Calculated properties

We ran r2SCAN+rVV10 on the reaction B-N + HF → B-F + H-N of one molecule with one B-N bond in amorphous SiBCN with 8 at.% H (Si$_{28}$B$_{24}$N$_{54}$C$_8$H$_{10}$ model) (at one 1.43 Å bond picked as typical, with the attacked B bonded to 3 N, and the leaving N to 3 B at angles of 111° and 123° to the bond, in the product) (remark: the glass is a bond-switching model; the attacked bond doesn't fully break) and found that its attacked-B Bader charge is 2.34 e, its Bader charge of the leaving nitrogen is -2.00 e, its q$_{Bader}$(F of the molecule) is -0.86 e and its Bader charge of the transferred hydrogen is 0.49 e. We ran r2SCAN+rVV10 on the reaction B-O + H2O → B-OH + H-O of one molecule with one B-O bond in Si$_{28}$B$_6$P$_4$O$_{75}$ glass (a borophosphosilicate with Si, B and P in the atomic proportions 14:3:2) (at one 1.37 Å bond picked as typical, with the attacked B bonded to 3 O, and the leaving O to 1 B and 1 Si at an angle of 138° to the bond, with the molecule beside it, before it reacts) (remark: the glass is a bond-switching model) and found that its attacked-B Bader charge is 2.44 e, its Bader charge of the leaving oxygen is -1.64 e, its q$_{Bader}$(O of the molecule) is -1.26 e and its Bader charge of the transferred hydrogen is 0.63 e. We ran r2SCAN+rVV10 on the reaction B-O + HF → B-F + H-O of one molecule with one B-O bond in borosilicate glass (Si$_{30}$B$_8$O$_{72}$ model, Si:B = 15:4) (at one 1.38 Å bond picked for a low product, with the attacked B bonded to 3 O, and the leaving O to 2 B at an angle of 130° to the bond, with the molecule beside it, before it reacts) (remark: the glass is a bond-switching model) and found that its attacked-B Bader charge is 2.43 e, its Bader charge of the leaving oxygen is -1.62 e, its q$_{Bader}$(F of the molecule) is -0.78 e and its Bader charge of the transferred hydrogen is 0.75 e.